Computed values

- triclinic V2AgF7 (space group P-1), (10-1) surface: r²SCAN adsorption energy of CO by the try's functional -1.05 eV, length of the adsorbed CO's bond 1.138 Å
- tetragonal PdMg2F6 (space group P42/mnm), (110) surface: r²SCAN adsorption energy of CO by the try's functional -1.03 eV
- rhombohedral Be6KI13 (space group R-3), (4-3-11) surface: r²SCAN+rVV10 adsorption energy of CO by the try's functional -0.93 eV, length of the adsorbed CO's bond 1.123 Å